formula	space group	case	theory	remark	result
tetragonal LuSi2NbO8	#119	-	MACE-MPA-0 (machine-learned potential)	-	average volume per atom 11.2 Å³/atom
monoclinic KFeSSe	#9	+2.4% biaxial strain in the (001) plane	GGA-PBEsol	not the ground state	calculated bandgap 0.00 eV
tetragonal Al3As2Sb	#119	-1% biaxial strain in the (001) plane	r²SCAN	-	average volume per atom 24.7 Å³/atom
L21 MnNi2Ge	-	-	GGA-PBEsol	-	N(E) within ~0.2 eV of EF 0.676 states/eV per atom; ⟨vF⟩ 4.025 10⁵ m/s; spin polarization around the Fermi energy -23.74 %; highest spin moment of any atom 3.357 μ_B